Calculated properties

(111) antifluorite dipotassium monoxide surface by r2SCAN+rVV10 → surface energy 0.32 J/m²